Simulation summary

r²SCAN run on Zr4N5 [C2/m] finished: weighted surface energy of the Wulff shape = 1.39 J/m^2, relative area of the most exposed facet family in the Wulff construction = 41 %, flatness of the equilibrium crystal shape = 1.03, elongation of the Wulff polyhedron = 1.09, Wadell sphericity of the Wulff polyhedron = 0.87, formation energy at a particle size of 5 nm = -1.686 eV per atom